Computed values

At the DFT-PBEsol level, In3O2 [P-3m1] (wavelength: 633, thickness: 10) shows a contrast of the reflectance between polarisations at 633 nm of 51 points and a redness a* less yellowness b* of 2.0. At the DFT-r2SCAN level, (NH4)4NbW3O12 [I-4m2] shows a contrast of the reflectance between polarisations at 633 nm of 4 points, a mean ε2 of the transitions between bands from 800 to 2500 nm of 0.9, a mean absorption of a small sphere in water from 700 to 1350 nm of 48.1 μm² per μm³ and a mean absorption of a small sphere in water from 400 to 700 nm of 6.1 μm² per μm³. According to r2SCAN+rVV10, LiTe3 [Im-3m] (wavelength: 633, thickness: 10) has a contrast of the reflectance between polarisations at 633 nm of 0 points. According to DFT-r2SCAN, La4IrO7 [C2/m] has a contrast of the reflectance between polarisations at 633 nm of 14 points, a mean ε2 of the transitions between bands from 800 to 2500 nm of 0.0, a mean absorption of a small sphere in water from 700 to 1350 nm of 10.0 μm² per μm³ and a mean absorption of a small sphere in water from 400 to 700 nm of 2.8 μm² per μm³. According to DFT-r2SCAN, Ca2YC6 [C2/m] has a contrast of the reflectance between polarisations at 633 nm of 38 points, a mean ε2 of the transitions between bands from 800 to 2500 nm of 4.0, a mean absorption of a small sphere in water from 700 to 1350 nm of 38.9 μm² per μm³ and a mean absorption of a small sphere in water from 400 to 700 nm of 7.6 μm² per μm³. According to DFT-r2SCAN, Sm6Bi2O7 [P-4m2] has a contrast of the reflectance between polarisations at 633 nm of 25 points and a redness a* less yellowness b* of 37. According to DFT-r2SCAN, TmMg7Pd8Sn8 [F-43m] has a contrast of the reflectance between polarisations at 633 nm of 0 points. At the DFT-r2SCAN level, Ag5Br2Cl4 [R-3m] shows a contrast of the reflectance between polarisations at 633 nm of 4 points. According to DFT-r2SCAN, NaSrCa2Nb4O12 [Pm] has a contrast of the reflectance between polarisations at 633 nm of 22 points, a mean ε2 of the transitions between bands from 800 to 2500 nm of 1.0, a mean absorption of a small sphere in water from 700 to 1350 nm of 44.4 μm² per μm³ and a mean absorption of a small sphere in water from 400 to 700 nm of 4.5 μm² per μm³. At the DFT-r2SCAN level, B2 MgTl [Pm-3m] shows a contrast of the reflectance between polarisations at 633 nm of 0 points, a mean ε2 of the transitions between bands from 800 to 2500 nm of 24.4, a mean absorption of a small sphere in water from 700 to 1350 nm of 0.5 μm² per μm³ and a mean absorption of a small sphere in water from 400 to 700 nm of 12.3 μm² per μm³. According to DFT-r2SCAN, MgReC2 [P63/mmc] (wavelength: 633, thickness: 10) has a contrast of the reflectance between polarisations at 633 nm of 10 points. At the DFT-r2SCAN level, Ca11Bi2O11 [I4/mmm] shows a contrast of the reflectance between polarisations at 633 nm of 73 points.